compound  case  method  remark  thermochemical threshold E_th(0 K) [eV]
the gas-phase dissociative ionization e⁻ + MeCH=NH → CH2CHNH + H⁺ + 2 e⁻  parent molecule: ethanimine  r2SCAN-D4//ωB97X-D3(BJ)  -  17.25
the gas-phase dissociative electron attachment e⁻ + SnH3(tBu) → SnH3⁻ + tBu  -  PBE0-D3(BJ)//ωB97X-D3(BJ)  not checked against measurements  0.51
Cl-atom loss on electron ionization of gaseous AuCl2 (products: AuCl⁺ + Cl + 2 e⁻)  -  r2SCAN-D4//ωB97X-D3(BJ)  not checked against measurements  13.29
gas-phase dissociative electron attachment e⁻ + TeMeCl → TeMe + Cl⁻  -  PBE0-D3(BJ)//ωB97X-D3(BJ)  not checked against measurements  -0.87